Simulation summary

| compound | symmetry | system | functional | remark | result |
|---|---|---|---|---|---|
| first intermediate in the aqueous cleavage of the Ga-O bond of Ga(OH)2(H2O)-OGa(OH)2(H2O) (a cluster model of Ga2O3) by two HF | - | 3 further explicit waters, etchant at 1 mol/L, its parts already together, a path on which the metal first binds the new group; at this point: with the bond whole and a new group other than water on the metal | B3LYP-D4/C-PCM | - | angle between the newly formed bond and the leaving-group bond 179 ° |
| a single Pt adatom on Ag(111) under 1.5% of biaxial compression | - | - | r2SCAN+rVV10 | - | nearest-neighbor Ag distance at the lowest-energy site 2.60 Å; adatom height at the lowest-energy site, relative to the outermost atom of the clean surface 1.93 Å; Bader charge in the most favourable adsorption site -0.42 e; absolute value of the Hirshfeld-projected spin moment on the adatom, most stable site 0.00 μ_B |
| amorphous In-Zn oxide (In:Zn = 1:2) | - | O atom (bonded to 2 In and 2 Zn; 3.35 Å from the defect) at an O vacancy with one H 2.6 Å away (charge -1; as H on metal; the missing O was bonded to 2 In and 1 Zn; the metals nearest to the vacant site are Zn at 1.7 Å, In at 1.7 Å, In at 1.9 Å, In at 3.2 Å and Zn at 3.7 Å) | HSE06 on r2SCAN geometries | such values missed their lab check; a learned potential made the glass; metals trap two of the electrons, and in HSE06 such forms are almost never as stable as charge +1 | C_Q (e²qQ/h) of ¹⁷O 1.69 MHz |
| zinc-blende GaP | F-43m | Mg at the Ga position paired with O at the P position (Mg_Ga–O_P), charge -2, Cs symmetry, local vibrational mode: the 4th highest of 4, in a phonon gap | r2SCAN meta-GGA | - | kinetic energy distribution (KED) fraction for the Mg atom in the defect 0.15; fraction of the mode's kinetic energy on a P atom 2.59 Å from the defect's Mg atom (larger fraction of 2 such atoms) 0.13; mode KE fraction on one P at 2.59 Å from defect Mg (lower of 2 values) 0.13; fraction of the mode's kinetic energy on a Ga atom 1.91 Å from the defect's O atom (larger fraction of 2 such atoms) 0.09; mode KE fraction on one Ga at 1.91 Å from defect O (lower of 2 values) 0.09; kinetic energy distribution (KED) fraction for the O atom in the defect 0.04 |